Computed values

r²SCAN run on amorphous In-Ga-Zn oxide (In:Ga:Zn = 4:1:1), In atom (bonded to 6 O; 3.73 Å from the defect) at an O vacancy with one H 3.5 Å away (charge -1; as H on metal; the missing O was bonded to 2 In and 1 Ga; the metals nearest to the vacant site are In at 1.7 Å, In at 1.8 Å, In at 2.1 Å, In at 3.0 Å and In at 3.6 Å) (remark: not checked against measurements; a learned potential made the glass; it may ionize in a larger cell; metals trap two of the electrons, and in HSE06 such forms are almost never as stable as charge +1; without the cell's charged background, about 0.2 eV higher per unit of positive charge; with the core hole its sign may differ) finished: initial-state chemical shift of the In 1s binding energy from its mean in the defect-free film = -0.16 eV, In 1s binding energy shift in the initial-state approximation, relative to the same atom without the defect = 0.07 eV
r²SCAN run on amorphous In-Ga oxide (In:Ga = 2:1), In atom (bonded to 6 O; 3.89 Å from the defect) at an O vacancy (charge +2; the missing O was bonded to 2 In and 1 Ga; nearest metals In at 2.2 Å, In at 2.2 Å, Ga at 2.9 Å, In at 3.1 Å and Ga at 3.2 Å) (remark: not checked against measurements; a learned potential made the glass; without the cell's charged background, about 0.2 eV higher per unit of positive charge; with the core hole its sign may differ) finished: initial-state chemical shift of the In 1s binding energy from its mean in the defect-free film = 0.42 eV, In 1s binding energy shift in the initial-state approximation, relative to the same atom without the defect = 0.04 eV